First-principles data

r2SCAN+rVV10 predicts that monoclinic P21/c ZrO$_2$ with 6.25% cation-site Er doping and 1.56% of O sites vacant for charge compensation (relaxed lattice parameters and positions (zero stress), one Zr$_{30}$Er$_2$O$_{63}$ SQS, no configurational averaging) has an effective CN of Er of 6.8, an average bond length l$_{av}$ of Er of 2.263 Å, an effective CN of Zr of 6.6, an average bond length l$_{av}$ of Zr of 2.138 Å, an effective CN of O of 3.4 and an average bond length l$_{av}$ of O of 2.145 Å.